DFT results

formula & space group & case & method & remark & work function [eV] \\
\hline
Pd$_2$Al$_3$ & P$\bar{3}$m1, #164 & freestanding 0.76-nm-diameter nanowire oriented along the [2$\bar{1}$$\bar{1}$0] direction, 12 atoms per repeat, as Al7Pd5 & PBEsol on rescaled r²SCAN geometries & this method missed its lab check on elements' work functions; partly reconstructed from the ideal cut & 4.29 \\